Within r2SCAN, Ba<sub>2</sub>Te<sub>2</sub>SeS<sub>3</sub> [Amm2, no. 38] is found to have a calculated density of 4.981 g/cm³, a nearest-neighbor distance averaged over all atoms of 2.839 Å, an average nearest-neighbor distance around Se (CN = 2) of 2.773 Å and an average nearest-neighbor distance around S (CN = 2) of 2.662 Å.
Neutral antisite Ga on the Zn sublattice (4-fold site) in Y-Zn-Ga compound YZn<sub>2</sub>Ga<sub>2</sub> [P4/nmm, no. 129] (30-atom cell) was studied in HSE12, where its N(E) within ~0.4 eV of E<sub>F</sub> equals 0.184 states/eV per atom.